Task: estimate the PBEsol result for random substitution of titanium by ruthenium in orthorhombic Si2Ti [No. 70] (36% of Ti sites, equivalent to 11.9 per 100 total lattice sites).
Answer: shortest distance from Ru to the nearest Ru 3.03 Å, shortest distance from Ru to the nearest Ti 3.04 Å, shortest distance from Ru to the nearest Si 2.42 Å, shortest distance from Ti to the nearest Ti 3.07 Å, shortest distance from Ti to the nearest Si 2.49 Å and shortest distance from Si to the nearest Si 2.44 Å